DFT results

At the DFT-PBEsol level, Sr4Po3S (space group Pm-3m, no. 221) shows an electron effective mass of 0.33 m_e.
At the DFT-r2SCAN level, ordered Mg0.4Zn0.6S0.2Se0.8 (space group R3m, no. 160) shows an electron effective mass of 0.18 m_e.
According to DFT (LDA), Y2PbTe4 (space group C2/m) has an electron effective mass of 0.27 m_e.
At the optPBE-vdW level, Mg2Sc2MnS6 (space group C2/m, no. 12) (remark: doubtful) shows an electron effective mass of 0.62 m_e.
At the DFT (LDA) level, a sheet of Bi2SSe2 (space group R3m) (2 layers) shows an electron effective mass of 0.11 m_e.
At the DFT-PBEsol level, B8P6SbAs (space group Amm2, no. 38) (remark: doubtful: it relaxed to a cell whose proportions differ from the given one's by over 8%) shows an electron effective mass of 0.30 m_e.
At the rVV10 level, Sc2Se3 (space group R-3m, no. 166) shows an electron effective mass of 0.63 m_e.
According to HISS, Sr2Ag2ZrS5 (space group C2/m, no. 12) has an electron effective mass of 0.50 m_e.
According to HSE12+SOC, Rb2MgClBr3 (space group Immm, no. 71) has an electron effective mass of 0.35 m_e.
According to r2SCAN+SOC, Cs2TlVSe4 (space group I-42m, no. 121) has an electron effective mass of 1.44 m_e.
At the DFT-r2SCAN level, Li2Mg3CdSc2Te8 (space group C2) shows an electron effective mass of 0.65 m_e.
According to DFT-HSE06, Mg6S4TeSe (space group P1, no. 1) has an electron effective mass of 0.24 m_e.
According to MS1, a sheet of NaH3O2 (space group Pbca) (1 layer) has an electron effective mass of 0.72 m_e.
According to MS1, a sheet of GeGaSbSe (space group P3m1, no. 156) (2 layers) has an electron effective mass of 0.15 m_e.
At the DFT-r2SCAN level, Cs2HgClBr3 (space group Immm, no. 71) shows an electron effective mass of 0.56 m_e.
At the DFT-PBEsol level, Ag3AuS2 (space group Ibam, no. 72) (remark: doubtful: it relaxed to a cell whose proportions differ from the given one's by over 8%) shows an electron effective mass of 0.19 m_e.
According to DFT (LDA), a sheet of Ta2WMoO11 (space group R3m) (2 layers) has an electron effective mass of 0.57 m_e.
According to vdW-DF-cx, a sheet of ZrSe2 (space group R-3m, no. 166) (1 layer) has an electron effective mass of 0.38 m_e.
According to DFT-HSE06, Cs2KMoBr6 (space group Fm-3m) has an electron effective mass of 0.67 m_e.
According to DFT-PBEsol, Ba4AsBr5 (space group Immm, no. 71) has an electron effective mass of 0.47 m_e.
At the rVV10 level, FeC6Sn2N6 (space group P-3, no. 147) shows an electron effective mass of 1.55 m_e.
At the GLLB-SC level, a sheet of ZrTeS4 (space group C2/m, no. 12) (2 layers) shows an electron effective mass of 0.35 m_e.
According to TM, ordered GaP0.4As0.4Sb0.2 (space group C2, no. 5) has an electron effective mass of 0.07 m_e.
According to HISS+SOC, SrScAgTe3 (space group P21/m, no. 11) has an electron effective mass of 0.42 m_e.
At the r2SCAN+D3(BJ)-ATM level, a sheet of GeBiTe3 (space group P-31m, no. 162) (1 layer) shows an electron effective mass of 0.13 m_e.
According to DFT-r2SCAN, ordered CuAl0.25Ga0.75O2 (space group C2/m, no. 12) has an electron effective mass of 0.52 m_e.
According to WC, BaSr3Po4 (space group Pm-3m) has an electron effective mass of 0.34 m_e.
According to DFT (LDA), a sheet of PbSnTe2 (space group Amm2, no. 38) (2 layers) has an electron effective mass of 0.10 m_e.
According to r2SCAN-L, InAlGa3BP6 (space group Cm, no. 8) has an electron effective mass of 0.24 m_e.
According to OFR2, CsBi2F7 (space group Cmmm, no. 65) has an electron effective mass of 0.58 m_e.
According to DFT-PBEsol, ordered Ba0.75Sr0.25O2 (space group Fmmm, no. 69) (remark: doubtful) has an electron effective mass of 0.74 m_e.
At the DFT-r2SCAN level, Ba2SiSe2S2 (space group P21/m) shows an electron effective mass of 0.58 m_e.